Calculated properties

compound & case & functional & remark & result \\
\hline
neutral Si atom interacting with a neutral Sc atom in vacuum & classical trajectories on the repulsive branch of the lowest potential curve found, at the stated c.m. energy & scalar-relativistic LDA & not checked against measurements & momentum-transfer cross section (at 100 eV) 3.20 Å²; momentum-transfer cross section (at 300 eV) 1.82 Å²; momentum-transfer cross section (at 1000 eV) 0.794 Å²; momentum-transfer cross section (at 3000 eV) 0.350 Å² \\
gas-phase SiF$_{4}$ + Al(CH$_{3}$)$_{3}$ ligand-exchange product complex before dissociation into SiF$_{3}$CH$_{3}$ and Al(CH$_{3}$)$_{2}$F & spin singlet & PBE0-D3(BJ)//ωB97X-D3(BJ) & not checked against measurements & enthalpy at 298 K relative to the separated reactants -112.7 kJ/mol \\
BO* → B* + O* on Al/Ni-terminated NiAl(110) & - & r²SCAN+rVV10//rev-vdW-DF2 & the same calculation in rev-vdW-DF2 missed its lab check; the barrier may be too low, as DFT didn't follow the whole path & activation barrier from the adsorbed reactant 1.41 eV \\
a-InGaZnO$_{4}$ (low density, 4.75 g/cc) & In atom (neighbours O at 2.09, 2.11, 2.14, 2.14 and 2.29 Å; nearest metal Ga at 3.08 Å; 3.05 Å from the defect) at an O vacancy holding two H (charge +1; as H2; the missing O was bonded to 1 Ga and 2 Zn; nearest metals Ga at 1.8 Å, Zn at 2.6 Å, Zn at 2.8 Å, In at 3.1 Å and Ga at 3.7 Å) & r²SCAN & a learned potential made the glass; the structure isn't a minimum in HSE06; this form is never the stable one in HSE06 & net s spin on the atom (in its PAW sphere) -0.001 electrons; net p spin on the atom (in its PAW sphere) -0.002 electrons; net d spin on the atom (in its PAW sphere) 0.001 electrons \\
a-In-Zn-O (cation ratio In:Zn = 5:1) & O atom (bonded to 4 In; 3.25 Å from the defect) at an O vacancy (charge 0; the missing O was bonded to 4 In; nearest metals In at 1.8 Å, In at 2.0 Å, In at 2.8 Å, In at 2.8 Å and In at 3.7 Å) & r²SCAN & such values missed their lab check; a learned potential made the glass; the structure isn't a minimum in HSE06; it may ionize in a larger cell; includes a lasting rearrangement of the glass & quadrupole coupling C_Q of ¹⁷O 1.71 MHz; field-gradient asymmetry η 0.74 \\
[Sb(OH)(H$_{2}$O)$_{4}$]2+ (solvent: water) & square pyramidal, singlet & ωB97M-V/SMD//B3LYP-D4 with 12 explicit outer waters & - & mean total intrinsic atomic orbital charge on the outer waters 0.55 e \\
otherwise clean Si(001)-2×1, strained by −1.5% in its plane & reaction BH2* → BH* + H* (decomposition of an adsorbed fragment; the group's H moves to a surface Si atom that is three or more bonds from its site, and its B atom bonds to a surface Si atom that is two bonds from its site) at the two atoms of one dimer (Si-BH2 and Si-H), 2.29 nm² cell & transition-state theory on rev-vdW-DF2//r²SCAN+rVV10 & r2SCAN+rVV10 missed its lab check on barriers; a lower path may exist; a state with two lone dangling bonds may have a lower, spin-polarized form; the surface rearranged as it relaxed & log10 of the rate constant of crossing the barrier in s⁻¹ (from the start of the path, 400 °C) 1.5; log10 of the rate constant of crossing the barrier in s⁻¹ (from the start of the path, 600 °C) 4.3; log10 of the rate constant of crossing the barrier in s⁻¹ (from the start of the path, 800 °C) 6.1; log10 of the rate constant of crossing the barrier in s⁻¹ (from the start of the path, 1000 °C) 7.3 \\
the gas-phase reaction Ru(MeCp)(dmpd) + H2 → Ru(MeCp)H + Hdmpd & dmpd: 2,4-dimethylpentadienyl & r²SCAN-D4//PBE0-D3(BJ) & not checked against measurements & reaction enthalpy at 298 K 278.9 kJ/mol \\
one Ne atom on free-standing pristine monolayer 1T-PtSe2 & at the physisorption minimum & r²SCAN+rVV10 & - & calculated gap between the filled and empty levels at Γ (in a periodic sheet of 48 atoms) 1.55 eV \\
SiO$_{2}$ on (110) silicon (model 2) & Si atom (bonded to 1 O at 1.67 Å and 3 Si at 2.34 to 2.43 Å; 3.1 Å into the Si from the interface) in a stack & HSE06 ΔSCF & atoms' shifts narrowly missed their lab check; one small model of the interface; the frozen core made Si's shifts 12% too large in test molecules & core-level Si 2p binding-energy shift (relative to the mean line inside the Si) 1.00 eV \\
Te adatom on free-standing monolayer 2H-WS$_{2}$ & - & HSE & not checked against measurements & formation energy when neutral (from solid Te) 1.64 eV \\
Al substituting for Ru at the Σ5 (210)[001] symmetric tilt grain boundary in CsCl-type RuAl & 0.84 solute atoms per nm² & GGA-PBEsol & not checked against measurements & segregation energy from the same sort of site in bulk RuAl (negative if bound) (most stable site) -1.67 eV \\